{"compound": "GaAlNP", "space_group": "R3m", "system": "at 5 GPa", "method": "PET-MAD-S 1.6 (machine-learned potential)", "lowest optical phonon at the zone centre (negative if imaginary) [cm⁻¹]": 121.2}
{"compound": "Na3In2Cl5", "space_group": "C2/m", "method": "AM05", "volume [Å³/atom]": 26.8}
{"compound": "Co5Cu3", "space_group": "Fmm2", "system": "(010) in-plane biaxial strain of -1.5%", "method": "DFT-LDA", "density of states within about 0.2 eV of the Fermi level [states/eV per atom]": 1.026, "spin polarisation near the Fermi level [%]": -64.23, "largest spin moment on one atom [μB]": 1.460}
{"compound": "ordered Cd0.5Zn0.5O", "space_group": "P-4m2", "system": "uniaxial strain ∥ [100]: +1.5%, transverse dimensions constant", "method": "DFT (PBE)", "mean distance to the nearest neighbour [Å]": 2.075, "shortest distance from Cd to its first shell of neighbours [Å]": 2.226, "longest distance from Cd to its first shell of neighbours [Å]": 2.227}
{"compound": "rubidium hydroxide", "space_group": "P21/m", "system": "(010) in-plane biaxial strain of +1.5%", "method": "HSE06 hybrid DFT", "calculated smallest direct gap [eV]": 4.955}
{"compound": "ScTl3C3", "space_group": "P63/mmc", "method": "DFT (PBE)", "energy of formation [eV/atom]": 1.04}
{"compound": "ordered LiTa0.5Nb0.5S3", "space_group": "R3", "system": "(0001) in-plane biaxial strain of -2%", "method": "DFT (PBE)", "calculated smallest direct gap [eV]": 0.896}
{"compound": "VSiC2", "space_group": "P3m1", "method": "PET-OMat-S (machine-learned potential)", "shear modulus (Hill average) [GPa]": 77.51, "Young's modulus (Hill average) [GPa]": 205.4, "elastic constant C11 [GPa]": 344.4, "elastic constant C12 [GPa]": 116.1, "elastic constant C13 [GPa]": 118.5, "elastic constant C33 [GPa]": 366.5}